Simulation summary

DFT (r2SCAN) predicts that TmNiGe(001) surface (Pnma, No. 62) (Tm-terminated, with NiGe beneath) has a work function of 3.04 eV. DFT (r2SCAN) predicts that Sr2Ni3CuSi2(10-10) surface (P3m1, No. 156) (SrNiCu-terminated, with 2 Si beneath) has a work function of 3.07 eV.